Calculations on the band of the symmetric C-H stretch of CH3 bonded to Si (3 modes per cell) at the reacting site before the step O-SiMe3* + ZrCp(NMe2)3 → O-Zr(C5H5)(NMe2)2* + SiMe3(NMe2) (earlier: SiMe3(NMe2) binds at O-H and loses NMe2 as HNMe2) on hydroxylated (101) face of α-cristobalite SiO2 with 4.9 OH nm⁻² present as single silanols (1.6 nm² surface cell) with rev-vdW-DF2 (remark: such values missed their lab check in r2SCAN+rVV10) yield an intensity-weighted mean harmonic frequency of 2931 cm^-1.